Compound, Symmetry, Theory, Result
Sc4PdAg3, P4/mmm, PBEsol, elastic constant C33 118.9 GPa; elastic constant C44 45.10 GPa; Poisson's ratio (Hill average) 0.357; longitudinal speed of sound in a polycrystal 4.572 km/s; transverse speed of sound in a polycrystal 2.154 km/s; elastic Debye temperature 271.1 K
monoclinic Al4NP2As, Cm, PBEsol, shear modulus (Hill average) 50.00 GPa; Young's modulus (Hill average) 127.9 GPa; Poisson's ratio (Hill average) 0.279; Vickers hardness (empirical estimate) 7.549 GPa; longitudinal speed of sound in a polycrystal 7.370 km/s